Simulation summary

Ga$_3$VNb$_4$ (space group I4/mcm, #140) | r2SCAN+SOC (remark: doubtful: it includes the strain energy of another functional's geometry) | energy of formation: -0.40 eV/atom
LaYSc2Zn2In2 (space group P-4m2) | r²SCAN | energy of formation: -0.40 eV/atom